Task: estimate the r2SCAN with half a core hole result for an O atom (of a hydroxyl; neighbours Zn at 1.97 Å (which has 5 O), Zn at 2.03 Å (5 O), Zn at 2.10 Å (5 O); H at 0.969 Å; 0.97 Å from the defect) at interstitial H (charge +1; as a hydroxyl; nearest metals Zn at 2.4 Å, Zn at 2.5 Å, Zn at 2.6 Å, Zn at 2.6 Å and Zn at 2.7 Å) in amorphous oxide of In and Zn in the atomic ratio 1:5 (broadened by 1 eV, energy scale aligned to the experimental peak of ZnO) (remark: not checked against measurements; a learned potential made the glass; includes a lasting rearrangement of the glass).
Answer: σ_abs at the only O K-edge peak 1.60 Mb

Task: estimate the DD-PBE0 on HSE06 geometries result for a pair made of a Sc substitutional on Hf and a Ta substitutional on Hf in hafnium dioxide (HfO2) (Pca21, No. 29) (charge +1, spin 1/2, about C1 symmetry, nucleus: O with 3 Hf at 2.04 to 2.15 Å, 2.75 Å from the atom with the most spin) (remark: the electron may be partly the host's own).
Answer: isotropic ¹⁷O HFCC -4.80 MHz, axial component of the ¹⁷O hyperfine tensor, (A∥ − A_iso)/2 -4.79 MHz, ¹⁷O NQCC 2.30 MHz and Voronoi spin population of the atom 0.025 electrons

Task: estimate the HSE06 ΔSCF on r2SCAN+rVV10 geometries result for a surface Zr atom (bonded to 6 O, and to I of the adsorbate; 1.6 Å below the adsorbate-free surface's top heavy atom) beside intact adsorbed EtI on (-111)-oriented monoclinic ZrO2 after surface hydroxylation (4.5 × 10¹⁴ OH/cm² in bridging sites) (surface coverage 0.75 nm⁻²) (remark: its lab check passed, but had no case like this; its calibration, in a metal, may not carry over; less sure for a transition metal in a compound).
Answer: E_B(Zr 3d5/2) (adsorbate-free surface E_vac = 0, calibrated to one experimental line) 185.86 eV

Task: estimate the RPBE//rev-vdW-DF2 result for IrF6 adsorbed on Al/Ir-terminated IrAl(110) precovered with 9.8 F per nm² (1.02 nm² cell) (remark: the same calculation in rev-vdW-DF2 missed its lab check on clean surfaces; the surface itself rearranges; an adsorbed state may be short-lived; it may split as it lands; the layer has a lower arrangement that the search missed; the search may have missed a lower arrangement of the layer; may include a further rebuilding of the surface).
Answer: energy of adsorption (negative = exothermic) -2.99 eV

Q: What does DFT (r2SCAN) give for an Ni atom dissolved interstitially in amorphous Ta3N5 (most stable site in each amorphous cell, cell-averaged) (remark: not checked against measurements; a learned potential made the glass)?
A: The transition level ε(2+/3+) measured from the VBM is 0.45 eV and the transition level ε(+/2+) measured from the VBM is 1.20 eV.

Task: estimate the PBE0-D3(BJ)/SMD//B3LYP-D4 result for Si(OH)2(CH3)(OSi(OH)3) + H2O2 → Si(OH)2(CH3)(OOH) + Si(OH)4 (in water) (pure water as a continuum only, non-dissociated solutes at 1 mol/L) (remark: checked against only a few measurements).
Answer: ΔG at 25 °C 27.1 kJ/mol

Q: What does DFT (r2SCAN) give for an In atom (neighbours O at 2.18, 2.18, 2.19, 2.21, 2.28 and 2.36 Å; nearest metal In at 3.17 Å) in amorphous In-Ga-Zn-O (In:Ga:Zn = 5:1:3) (pristine structure from quench run 6) (remark: not checked against measurements; a learned potential made the glass)?
A: The In 1s binding energy shift without final-state effects, relative to the In average in the defect-free film is 0.16 eV.

Q: What does G0W0@ωB97X-D3(BJ)//ωB97X-D3(BJ) give for gaseous BH2(OH) (name: hydroxyborane)?
A: The electron binding energy of occupied level 1, numbered downward from the highest with degenerate levels taken together is 12.2 eV, the electron binding energy of occupied level 2, numbered downward from the highest with degenerate levels taken together is 13.8 eV, the electron binding energy of occupied level 3, numbered downward from the highest with degenerate levels taken together is 14.8 eV, the electron binding energy of occupied level 4, numbered downward from the highest with degenerate levels taken together is 16.5 eV and the electron binding energy of occupied level 5, numbered downward from the highest with degenerate levels taken together is 19.8 eV.

Q: What does DFT-PBEsol give for the band of the symmetric Hf-C stretch of CH bonded to two C and Hf (mixed with the skeletal bend at Hf bonded to five C and three O; one mode per cell) at the reacting site before the step O-Hf(C5H5)(OH)2* + H2O → O-Hf(OH)3* + CpH (earlier: HfCp(NMe2)3 binds at O-H and loses NMe2 as HNMe2, then H2O replaces the grafted group's NMe2 with OH, releasing HNMe2 (twice)) on SiO2(101) (α-cristobalite, 4.9 single silanols/nm²) (A_cell = 1.6 nm²) (remark: such values missed their lab check in r2SCAN+rVV10; less sure, as it couples to atoms that were held)?
A: The band position (harmonic approximation) is 296 cm-1.

Task: estimate the r2SCAN ΔSCF on r2SCAN+rVV10 geometries result for a surface Ru atom (bonded to H and 12 Ru; 2.1 Å below the adsorbate-free surface's top heavy atom; one of 3 alike) beside intact adsorbed SiH3(NMe2) on Ru(0001) with 1 ML of H in fcc sites (surface coverage 0.99 nm⁻²) (remark: its lab check passed, but had no case like this).
Answer: Ru 3d5/2 core-level binding energy (CLBE, Fermi-level reference, aligned to one measured peak) 280.05 eV, Ru 3d5/2 BE shift from the substrate signal 0.05 eV, initial-state contribution to the substrate-referenced ruthenium 3d5/2 binding-energy shift 0.07 eV and Ru 3d5/2 final-state shift vs. the substrate line -0.02 eV

Task: estimate the LAK on r2SCAN geometries result for an H atom (of a hydroxyl; nearest O at 0.974 and 2.02 Å; its O has Ga at 1.96 Å (which has 5 O), Ga at 1.97 Å (5 O)) at interstitial H (charge -1; as a hydroxyl; nearest metals Ga at 2.4 Å, Ga at 2.5 Å, Ga at 2.5 Å, Ga at 2.7 Å and Ga at 2.9 Å) in amorphous oxide of Ga and Zn in the atomic ratio 5:1 (remark: such values missed their lab check, which had only other elements; a learned potential made the glass; metals trap two of the electrons; includes a lasting rearrangement of the glass).
Answer: ²H quadrupolar coupling constant (C_Q) 0.262 MHz and quadrupolar asymmetry 0.04

Q: What does r2SCAN-D4/SMD//B3LYP-D4 give for the oxidation of the Si–Sn bond in the SiGeSn cluster model SiH3-SnH3 by HO2⁻ in water (3 extra explicit H2O, [etchant] = 1 M, multistep oxidation pathway) (remark: this method missed its lab check)?
A: The Gibbs free energy of the first intermediate (adduct) relative to the separated reactants at 25 °C is 14.5 kJ/mol, the Gibbs free energy of the second intermediate (bond cleaved, new group on the central atom) relative to the separated reactants at 25 °C is -8.8 kJ/mol and the TS3 Gibbs energy relative to the separated reactants at 25 °C (Sn-O formation, O-O rupture) is 0.4 kJ/mol.